Simulation summary

compound & symmetry & case & method & remark & result \\
\hline
reaction Ti(Cp)* → Ti(cyclo[CCHCHCHCH])* + H* on Si/Ti-terminated Ti5Si3(0001) & - & - & RPBE//rev-vdW-DF2 & this method puts whole depositions too far uphill; the program warned about an electronic state & surface reaction energy ΔE, each adsorbate in its own cell -0.17 eV \\
amorphous In-Ga oxide (In:Ga = 1:2) & - & In atom (with a share of the trapped electrons; neighbours O at 2.13, 2.15, 2.16 and 2.18 Å; nearest metal Ga at 2.55 Å; 2.09 Å from the defect) at an O vacancy (charge 0; the missing O was bonded to 2 In and 1 Ga; nearest metals Ga at 1.4 Å, In at 2.1 Å, In at 2.5 Å, Ga at 2.9 Å and Ga at 3.3 Å) & LAK on r2SCAN geometries & such values missed their lab check, which had only other elements; a learned potential made the glass; the sign means little, as η is near 1 & quadrupole coupling constant C_Q of ¹¹⁵In -254 MHz; electric field gradient asymmetry parameter 0.95 \\
carbon (C) & Fd-3m & lithium interstitial at the Lomer edge dislocation, Burgers vector 1/2⟨110⟩, line along ⟨110⟩, glide plane (001), core structure: 5/7 ring, one defect per 10.1 Å of line & r2SCAN & this method missed its lab check in Si; the crystal between the cell's cores is strongly sheared & defect–dislocation binding energy at midgap E$_F$, q = 0 at the core and q = +1 in the bulk, positive for attraction 3.68 eV; defect–dislocation binding energy for q = +1, positive for attraction 3.40 eV \\
zinc-blende ZnS & F-43m & $\mathrm{Ge_{S}}$ & HSE06 & this charge state isn't settled & r$_{min}$(Ge–Zn), charge state q = -1 2.32 angstrom; Δr(Ge) from the lattice site, q = -1 0.11 angstrom; r$_{min}$(Ge–Zn), charge state q = -2 2.30 angstrom; Δr(Ge) from the lattice site, q = -2 0.05 angstrom \\
reaction HfH(cyclo[CCHCHCHCH])Cp(NH)* → HfH(cyclo[CCHCHCHCH])(Cp)* + NH* on Hf/N-terminated HfN(100) & - & - & rev-vdW-DF2 & - & r(Hf···N) of the scissile bond in the transition structure 2.95 angstrom; magnitude of the imaginary frequency at the transition state in the rigid-slab approximation 102 cm^-1; net charge on the adsorbate at the saddle point (Bader partitioning) -1.73 e; zero-point energy correction to the forward activation energy -0.05 eV \\
reaction AlCl3* → AlCl2* + Cl* on Al-terminated θ-CuAl2(001) precovered with 2.2 dmap per nm² & - & 1.83 nm² cell, dmap: 1-dimethylamino-2-propoxide & optB88-vdW//rev-vdW-DF2 & the same calculation in rev-vdW-DF2 missed its lab check on clean surfaces' barriers; the layer rearranges into a higher form than its reference, and a lower one may exist & E$_{TS}$ relative to the gas-phase reactant -1.61 eV \\
bare Rh(111) & - & N atom (bonded to 2 H and C, and to Rh of the surface) of intact adsorbed tBuNH2, coverage 1.01 per nm² & PBEsol ΔSCF on r2SCAN+rVV10 geometries & its lab check passed, but had no case like this & BE(N 1s) relative to the Fermi edge with single-line experimental calibration 399.52 eV \\
a shorted capacitor of wurtzite Al0.67Sc0.33N (0001) between Mo(110) electrodes & - & 8 cation planes thick, ordered alloy with zigzag chains of the rarer cation, bcc Mo strained to fit the film, abrupt single-domain model, with 1/3 N removed and 1/3 O added for each outermost cation at its top interface, at the bottom electrode & TASK on r2SCAN+rVV10 geometries & the same calculation in r2SCAN+rVV10 missed its lab check; includes any change in the interface's bonding & change in electron Schottky barrier height on polarization reversal (P away from minus toward the electrode) -0.44 eV \\
interstitial C near the interface of SiO2 on 4H-SiC(11-20) & - & 4.6 Å into the amorphous SiO2 from interface 2, bonded to 1 O + 1 Si at charge +2, bonded to 1 O + 2 Si at charge -2 & HSE06 & one site in one model; a metastable level; includes a wider rearrangement of the stack; its rebonding leaves an atom further out short of a bond; not converged with the cell's size; this method missed its lab check & defect level (+2/+1) above E$_V$ of 4H-SiC 1.69 eV; +2/+1 ionization level below the CBM of 4H-SiC 1.45 eV; (+2/+1) charge transition level above the a-SiO$_2$ VBM 3.90 eV; (+2/+1) charge transition level below the CBM of amorphous SiO$_2$ 3.58 eV \\
α-quartz SiO$_2$(10-10) at 7.6 vicinal silanol groups/nm² & - & etch step (*O)SiF3 + HF(g) + NH3(g) → *OH + NH3(g) + SiF4(g) (HF breaking the last Si-O back bond, with NH3 as the proton's relay; once the site has reacted with 2 HF), 1.31 nm² cell & RPBE//r2SCAN+rVV10 & not checked against measurements; a better way to the gas may need less & E(both gaseous products desorbed) − E(both adsorbed) 0.15 eV \\
interstitial H in amorphous In-W oxide (In:W = 5:1) & - & 165-atom sample no. 3 & HISS + transition-state theory with r2SCAN prefactors & a learned potential made the glass; the activation energy is too high, to judge by measurements on In-Ga-Zn oxides & effective activation energy of defect diffusion, charge state +1, 100 to 400 °C 1.21 eV; log D$_0$ (base 10, D$_0$ in cm²/s) from the Arrhenius relation D = D$_0$ exp(-E$_a$/kT), q = +1, 100 to 400 °C -1.7 \\
clean Al(111) single-crystal surface & - & ordered monolayer of the phosphonic acid C18H39O3P (R-PO(OH)2 → RPO3* + H2, R = octadecyl), 3.63 molecules per nm², 1 per cell & optB88-vdW on rev-vdW-DF2 geometries & not checked against measurements; a thicker slab binds a little more weakly & SAM formation energy per molecule vs the unfunctionalized surface and gas-phase precursor (negative if exothermic) -5.44 eV \\
Si–O bond cleavage in Si(OSiH$_3$)F$_2$-OSiH$_3$ (a cluster model of SiO$_2$) by H$_3$PO$_4$ in aqueous solution & - & 6 further explicit waters, etchant at 1 mol/L, an alternative to the lowest path found, associative path & PBE0-D3(BJ)/SMD//B3LYP-D4 & this method missed its lab check & Δ‡G at 25 °C (greatest increase from the reactants or any preceding local minimum) 68.7 kJ/mol \\
amorphous phase of In-Ga-Zn-O with 3:2:1 cation stoichiometry & - & O atom (bonded to 1 In, 2 Ga and 1 Zn; 3.59 Å from the defect) at interstitial H (charge +1; as a hydroxyl; nearest metals Ga at 2.4 Å, In at 2.6 Å, Ga at 2.7 Å, Ga at 3.1 Å and Ga at 3.2 Å) & r2SCAN & not checked against measurements; a learned potential made the glass; includes a lasting rearrangement of the glass; without the cell's charged background, about 0.2 eV higher per unit of positive charge; with the core hole its sign may differ & O 1s XPS binding energy shift (initial-state approximation) referenced to the mean of all O sites in the defect-free film 0.05 eV; change in the atom's initial-state O 1s binding energy on introducing the defect 0.08 eV \\
amorphous oxide of In and Zn in the atomic ratio 2:1 & - & 48 In atoms, defect-free, quenched sample 7 & r2SCAN with semicore states & such values missed their lab check, which had only other elements; a learned potential made the glass & avg. ¹¹⁵In QCC magnitude (C_Q, all sites) 209 MHz; mean abs(C_Q) of ¹¹⁵In (4 sites, In–O CN = 4) 240 MHz; mean abs(C_Q) of ¹¹⁵In (21 sites, In–O CN = 5) 205 MHz; mean abs(C_Q) of ¹¹⁵In (23 sites, In–O CN = 6) 207 MHz \\
Cu-doped ZnSe (F-43m, 6.25% of Zn sites substituted, 1.4×10²¹ cm⁻³) & - & periodic array of neutral dopants, at the undoped r2SCAN lattice, no spin-orbit coupling & LAK on r2SCAN geometries & not checked against measurements; its carriers are neither clearly free nor bound; the valence band edge is ill-defined & centroid of the majority-spin Cu d resonance in the valence band relative to E$_{VBM}$ -0.30 eV; bottom of the majority-spin Cu d level in the valence band (above the valence band edge) -0.57 eV; upper edge of the majority-spin Cu d band in the valence band, relative to the VBM 0.07 eV; occupation of the majority-spin Cu d level in the valence band 100 %; share on Cu of the majority-spin Cu d level in the valence band 37 % \\
interstitial oxygen near the 4H-SiC(0001)/Al$_2$O$_3$ interface & - & 0.4 Å into the amorphous Al2O3 from interface 2, the C face, (000-1), of 4H-SiC against Al2O3, bonded to 1 Al + 1 C at charge +1, bonded to 1 Al + 1 C at charge 0 & HSE06 & one site in one model; this method missed its lab check & defect level (+1/0) above E$_V$ of 4H-SiC 0.08 eV; +1/0 ionization level below the CBM of 4H-SiC 3.05 eV; (+1/0) charge transition level above the a-Al$_2$O$_3$ VBM 2.50 eV; (+1/0) charge transition level below the CBM of amorphous Al$_2$O$_3$ 2.94 eV \\
the reaction CH3OH* → CH3O* + H* on Ru(10-15) precovered with 1.8 (EtCp) per nm² & - & 1.69 nm² cell & optB88-vdW//rev-vdW-DF2 & the same calculation in rev-vdW-DF2 missed its lab check on clean surfaces' barriers; any barrier to entering the layer is left out & E$_{TS}$ relative to the gas-phase reactant -0.28 eV \\
HfZrO4 & Pc & S on O's site, on the O site with 2 Hf + 1 Zr neighbours at a mean 2.11 Å, net spin 1 μB at charge +3 and 0 μB at charge +2, in a metastable form at charge +3 & HISS & one charge is never the lowest (negative U); the host also self-traps holes; such barriers missed their lab check, and real ones can be far lower & height of the crossing point above the initial-state minimum in the configuration coordinate diagram, hole capture at q = +2 0.01 eV; Marcus barrier for hole capture in charge state +2 0.03 eV \\
rhombohedral LaAlO3 & R-3c & Hf on Al's site next to a vacancy of O, in its lowest form at each charge & HSE06 & rough, as the host's stress is far from linear; the supercell may bias an open shell's anisotropy; not checked against measurements & dE_f/dε for biaxial strain in the (001) plane, tension positive, q = 0 -260 meV/%; rate of change of the formation energy with uniaxial-stress tensile strain along [100], q = 0, lowest value over orientations -92 meV/%; highest slope of formation energy vs. tensile strain among defect orientations, uniaxial stress along [100], charge 0 -15 meV/% \\
Si-Si scission by HF(aq) (Si model cluster: SiH$_2$(SiH$_3$)-SiH$_3$) & - & 2 further explicit waters, etchant at 1 mol/L, associative path & DLPNO-CCSD(T)/CBS//B3LYP-D4 plus ωB97M-V/SMD solvation & this method missed its lab check & complexation free energy at 25 °C (reactant complex minus separated reactants) 30.4 kJ/mol; Gibbs energy change at 25 °C on going from the separated reactants to transition state 1 (Si-F formation accompanied by 2 H transfers) 134.2 kJ/mol; ΔG of the adduct intermediate with respect to the separate reactants at 25 °C 129.1 kJ/mol; Gibbs free energy of TS2 (Si–Si cleavage and H transfer) relative to the separated reactants at 25 °C 139.4 kJ/mol; Gibbs free energy change from the separated reactants to the product complex at 25 °C -45.7 kJ/mol \\
the reaction Zr(CH3)2Cp2(g) + 3 SiH2I2(g) → ZrSi2(s) + CpH(g) + SiI4(g) + 7/2 C2H4(g) + 2 HI(g) & - & - & RPBE//rev-vdW-DF2 & this method missed its lab check, putting depositions too far uphill & ΔE$_{el}$ for the reaction 1.85 eV; Gibbs free energy change at 200 °C for gaseous reactants and products each at 1 bar -0.31 eV; Gibbs free energy change at 300 °C for gaseous reactants and products each at 1 bar -0.77 eV; Gibbs free energy change at 400 °C for gaseous reactants and products each at 1 bar -1.22 eV \\
zinc-blende GaAs & F-43m & O on As's site next to a vacancy of As, net spin 1 μB at charge +1 and 0 μB at charge 0, in a metastable form at charge +1 & r2SCAN & one charge is never the lowest (negative U); such values missed their lab check & E(q = 0, R$_{eq}$ of q = +1) − E(q = 0, R$_{eq}$ of q = 0) 0.29 eV \\
intermediate in the aqueous cleavage of the W-N bond of WO$_2$(OH)-NHWO$_2$OH (a cluster model of the oxidised surface of a nitride of W) by HF & - & 3 further explicit waters, etchant at 1 mol/L, a path on which the metal first binds the new group; at this point: with the bond whole and a new group other than water on the metal & B3LYP-D4/C-PCM & - & W–N_LG distance (LG: leaving group) 2.410 angstrom; d(W–F) of the new bond 2.463 angstrom; new bond–leaving group bond angle 88 deg \\